{"formula": "Hf6C5O", "sg": "C2/m", "xc": "r²SCAN", "N(EF) [per eV per atom]": 0.18}
{"formula": "CaYPtCu", "sg": "F-43m", "xc": "r²SCAN", "N(EF) [per eV per atom]": 0.58}
{"formula": "TaTi3Sc2N6", "sg": "C2/m", "xc": "r²SCAN", "N(EF) [per eV per atom]": 0.31}
{"formula": "Mg2Au5Zn", "sg": "Pbam", "xc": "r²SCAN", "N(EF) [per eV per atom]": 0.26}
{"formula": "Pd12SrB6", "sg": "R-3m", "xc": "r²SCAN", "N(EF) [per eV per atom]": 0.34}
{"formula": "YCuGe2", "sg": "P21/m", "xc": "r²SCAN", "N(EF) [per eV per atom]": 0.13}
{"formula": "ScZr2AgN", "sg": "P4/mmm", "xc": "r²SCAN", "N(EF) [per eV per atom]": 0.46}
{"formula": "Y2ZnGa", "sg": "Fm-3m", "xc": "r²SCAN", "N(EF) [per eV per atom]": 0.61}
{"formula": "Ni3Sn-type LaAl3", "sg": "P63/mmc", "xc": "r²SCAN", "N(EF) [per eV per atom]": 0.34}
{"formula": "Ni2TaMg", "sg": "P4/mmm", "xc": "r²SCAN", "N(EF) [per eV per atom]": 0.65}
{"formula": "Ga3PdZr3", "sg": "C2/m", "xc": "r²SCAN", "N(EF) [per eV per atom]": 0.56}
{"formula": "La2Ag3Ga5", "sg": "Ibam", "xc": "r²SCAN", "N(EF) [per eV per atom]": 0.43}
{"formula": "Ga3InBa3", "sg": "C2/m", "xc": "r²SCAN", "N(EF) [per eV per atom]": 0.58}
{"formula": "Y4ZrN5", "sg": "I4/m", "xc": "r²SCAN", "N(EF) [per eV per atom]": 0.15}
{"formula": "HfTeSe", "sg": "P21/m", "xc": "r²SCAN+rVV10", "N(EF) [per eV per atom]": 0.016}
{"formula": "Zn4RhNi5", "sg": "P4/mmm", "xc": "r²SCAN", "N(EF) [per eV per atom]": 0.44}
{"formula": "Al20Cr2Yb", "sg": "Fd-3m", "xc": "r²SCAN", "N(EF) [per eV per atom]": 0.37}
{"formula": "Ga2Nb3TiC2", "sg": "P3m1", "xc": "r²SCAN", "N(EF) [per eV per atom]": 0.36}
{"formula": "Zr5TiAu2", "sg": "P-4m2", "xc": "r²SCAN", "N(EF) [per eV per atom]": 0.86}
{"formula": "CoAlOsO6", "sg": "P-31c", "xc": "r²SCAN+U", "N(EF) [per eV per atom]": 0.057}
{"formula": "AlCu6Ge", "sg": "Pmm2", "xc": "r²SCAN", "N(EF) [per eV per atom]": 0.28}
{"formula": "Sn2Ir2Ba", "sg": "I4/mmm", "xc": "r²SCAN", "N(EF) [per eV per atom]": 0.86}
{"formula": "RuNb2Ta2", "sg": "I4/mmm", "xc": "r²SCAN", "N(EF) [per eV per atom]": 0.56}
{"formula": "InCu6O8", "sg": "Fm-3m", "xc": "r²SCAN", "N(EF) [per eV per atom]": 0.15}
{"formula": "Nb3MoMn2", "sg": "P4/mmm", "xc": "r²SCAN", "N(EF) [per eV per atom]": 0.57}
{"formula": "Fe6Ge2P", "sg": "P-62m", "xc": "r²SCAN", "N(EF) [per eV per atom]": 0.50}
{"formula": "Ga4Sr5", "sg": "C2/m", "xc": "r²SCAN", "N(EF) [per eV per atom]": 0.59}
{"formula": "Sn3AsS6", "sg": "P21/m", "xc": "r²SCAN+rVV10", "N(EF) [per eV per atom]": 0.23}
{"formula": "ordered ScMg0.2Zn0.8", "sg": "P4/mmm", "xc": "r²SCAN", "N(EF) [per eV per atom]": 0.85}
{"formula": "YbPdGa2", "sg": "Cmcm", "xc": "r²SCAN", "N(EF) [per eV per atom]": 0.91}
{"formula": "CoZrP", "sg": "Pnma", "xc": "r²SCAN", "N(EF) [per eV per atom]": 0.14}
{"formula": "MgPd8Te2", "sg": "C2/m", "xc": "r²SCAN", "N(EF) [per eV per atom]": 0.39}